DFT results

According to r²SCAN, orthorhombic Hf2Zr [Cmcm] has an absorption of a small sphere in water (400 to 700 nm) of 11 μm²/μm³ and an absorption of a small sphere in water (700 to 1350 nm) of 4.1 μm²/μm³. According to r²SCAN, Ba2CaPt2 [Immm] has an absorption of a small sphere in water (400 to 700 nm) of 20 μm²/μm³ and an absorption of a small sphere in water (700 to 1350 nm) of 9.2 μm²/μm³. According to r²SCAN, orthorhombic Sr2AuSi [Amm2] has an absorption of a small sphere in water (400 to 700 nm) of 20 μm²/μm³ and an absorption of a small sphere in water (700 to 1350 nm) of 7.0 μm²/μm³. According to r²SCAN, SrCrIn5 [P4/mmm] has an absorption of a small sphere in water (400 to 700 nm) of 14 μm²/μm³ and an absorption of a small sphere in water (700 to 1350 nm) of 3.5 μm²/μm³. According to r²SCAN, Chevrel phase MgMo6S8 has an absorption of a small sphere in water (400 to 700 nm) of 9.0 μm²/μm³ and an absorption of a small sphere in water (700 to 1350 nm) of 1.8 μm²/μm³. At the r²SCAN level, hexagonal La5Sn3As [P63/mcm] shows an absorption of a small sphere in water (400 to 700 nm) of 15 μm²/μm³ and an absorption of a small sphere in water (700 to 1350 nm) of 5.8 μm²/μm³. At the r²SCAN level, tetragonal Zr4Ag3 [I4/mmm] shows an absorption of a small sphere in water (400 to 700 nm) of 13 μm²/μm³ and an absorption of a small sphere in water (700 to 1350 nm) of 4.5 μm²/μm³. At the r²SCAN level, cubic PtZnSn [F-43m] shows an absorption of a small sphere in water (400 to 700 nm) of 32 μm²/μm³ and an absorption of a small sphere in water (700 to 1350 nm) of 1.6 μm²/μm³. At the r²SCAN level, orthorhombic Zr3Ag [Imm2] shows an absorption of a small sphere in water (400 to 700 nm) of 14 μm²/μm³ and an absorption of a small sphere in water (700 to 1350 nm) of 4.2 μm²/μm³. At the r2SCAN+rVV10 level, rhombohedral TiPtBi [R-3m] shows an absorption of a small sphere in water (400 to 700 nm) of 11 μm²/μm³ and an absorption of a small sphere in water (700 to 1350 nm) of 3.2 μm²/μm³. According to r²SCAN, rhombohedral LaIrZnAl [R3m] has an absorption of a small sphere in water (400 to 700 nm) of 20 μm²/μm³ and an absorption of a small sphere in water (700 to 1350 nm) of 5.3 μm²/μm³. At the r²SCAN level, tetragonal Pr9Ga4 [I4/m] shows an absorption of a small sphere in water (400 to 700 nm) of 15 μm²/μm³ and an absorption of a small sphere in water (700 to 1350 nm) of 4.5 μm²/μm³. According to r²SCAN, Ba2CaMg3 [P4/mmm] has an absorption of a small sphere in water (400 to 700 nm) of 31 μm²/μm³ and an absorption of a small sphere in water (700 to 1350 nm) of 9.6 μm²/μm³. According to r²SCAN, hexagonal NiGa2Al6 [P-62m] has an absorption of a small sphere in water (400 to 700 nm) of 6.3 μm²/μm³ and an absorption of a small sphere in water (700 to 1350 nm) of 2.3 μm²/μm³. According to r²SCAN, tetragonal La2Ni4InSn3 [P-4m2] has an absorption of a small sphere in water (400 to 700 nm) of 21 μm²/μm³ and an absorption of a small sphere in water (700 to 1350 nm) of 8.0 μm²/μm³. At the r²SCAN level, NdCo2P2 [I4/mmm] shows an absorption of a small sphere in water (400 to 700 nm) of 17 μm²/μm³ and an absorption of a small sphere in water (700 to 1350 nm) of 6.3 μm²/μm³. According to r²SCAN, tetragonal ordered Hf0.5Ti0.5Ru [P4/mmm] has an absorption of a small sphere in water (400 to 700 nm) of 7.6 μm²/μm³ and an absorption of a small sphere in water (700 to 1350 nm) of 3.6 μm²/μm³. According to r²SCAN, orthorhombic Rh3CuB2 [Ibam] has an absorption of a small sphere in water (400 to 700 nm) of 17 μm²/μm³ and an absorption of a small sphere in water (700 to 1350 nm) of 5.1 μm²/μm³. At the r²SCAN level, Sc3Ni7Si4 [C2/m] shows an absorption of a small sphere in water (400 to 700 nm) of 16 μm²/μm³ and an absorption of a small sphere in water (700 to 1350 nm) of 5.4 μm²/μm³. According to r²SCAN, hexagonal RuIr [P-6m2] has an absorption of a small sphere in water (400 to 700 nm) of 6.3 μm²/μm³ and an absorption of a small sphere in water (700 to 1350 nm) of 2.9 μm²/μm³. At the r²SCAN level, tetragonal Zr6Pb2O [P4/mnc] shows an absorption of a small sphere in water (400 to 700 nm) of 15 μm²/μm³ and an absorption of a small sphere in water (700 to 1350 nm) of 4.9 μm²/μm³. At the r²SCAN level, Hf3Mn2Ga [P4/mmm] shows an absorption of a small sphere in water (400 to 700 nm) of 7.9 μm²/μm³ and an absorption of a small sphere in water (700 to 1350 nm) of 3.3 μm²/μm³. At the r²SCAN level, Sr2Rh2As [C2/c] shows an absorption of a small sphere in water (400 to 700 nm) of 19 μm²/μm³ and an absorption of a small sphere in water (700 to 1350 nm) of 4.3 μm²/μm³. According to r²SCAN, BaNiRhP2 [I-4m2] has an absorption of a small sphere in water (400 to 700 nm) of 22 μm²/μm³ and an absorption of a small sphere in water (700 to 1350 nm) of 12 μm²/μm³. At the r²SCAN level, tetragonal VRuIr6 [P4/mmm] shows an absorption of a small sphere in water (400 to 700 nm) of 6.7 μm²/μm³ and an absorption of a small sphere in water (700 to 1350 nm) of 2.5 μm²/μm³. According to r2SCAN+rVV10, rhombohedral BiIn4SnSe8 [R3m] has an absorption of a small sphere in water (400 to 700 nm) of 6.0 μm²/μm³ and an absorption of a small sphere in water (700 to 1350 nm) of 5.0 μm²/μm³. At the r2SCAN+rVV10 level, orthorhombic BaIrBi2 [Cmcm] shows an absorption of a small sphere in water (400 to 700 nm) of 19 μm²/μm³ and an absorption of a small sphere in water (700 to 1350 nm) of 8.0 μm²/μm³. At the r²SCAN level, Ca2Pt2Ga [Immm] shows an absorption of a small sphere in water (400 to 700 nm) of 24 μm²/μm³ and an absorption of a small sphere in water (700 to 1350 nm) of 9.0 μm²/μm³. According to r²SCAN, tetragonal La2Rh4Ga3Ge [P-4m2] has an absorption of a small sphere in water (400 to 700 nm) of 18 μm²/μm³ and an absorption of a small sphere in water (700 to 1350 nm) of 5.5 μm²/μm³. According to r²SCAN, Ti4Sn2N [Pbam] has an absorption of a small sphere in water (400 to 700 nm) of 16 μm²/μm³ and an absorption of a small sphere in water (700 to 1350 nm) of 4.8 μm²/μm³. According to r²SCAN, orthorhombic Ca3Zn8Ga3 [Immm] has an absorption of a small sphere in water (400 to 700 nm) of 13 μm²/μm³ and an absorption of a small sphere in water (700 to 1350 nm) of 3.3 μm²/μm³. According to r²SCAN, rhombohedral HfTi4Ta3N8 [R-3m] has an absorption of a small sphere in water (400 to 700 nm) of 45 μm²/μm³ and an absorption of a small sphere in water (700 to 1350 nm) of 0.93 μm²/μm³.